Computed values

DFT (PBE) run on PtCoSi2 (Pmc21), +2.4% uniaxial strain along [100] finished: volume = 13.6 Å³ per atom
r2SCAN meta-GGA run on Ir-Co compound IrCo3 (Pm-3m) finished: theoretical band gap = 0.00 eV